First-principles data

α-cristobalite SiO₂(101) slab bearing 4.9 single silanols (≡Si-OH) per square nanometer of surface, band of the O-H stretch of weakly hydrogen-bonded OH bonded to Si (the higher in wavenumber of 2 such; one mode per cell) at the reacting site before the step O-HfI3* + H2O → O-HfI2(OH)* + HI (earlier: HfI4 binds at O-H and loses I as HI), 1.6 nm² cell by r²SCAN+rVV10 (remark: such values missed their lab check in r2SCAN+rVV10) -> harmonic wavenumber 3782 cm-1, harmonic wavenumber with D in place of H 2755 cm-1